r2SCAN+rVV10 gives Ruddlesden-Popper Sr₅Ti₄O₁₃ with 2 Ti replaced by Zr per 2 formula units (lowest arrangement found, stress-free, space group Cc) (remark: not checked against measurements) a mean bond length of Sr of 2.704 Å, a shortest bond of Sr of 2.463 Å, an effective coordination number of Sr of 9.8, a largest displacement of Sr from its ideal site of 0.19 Å, a mean bond length of Ti of 1.959 Å and a shortest bond of Ti of 1.906 Å.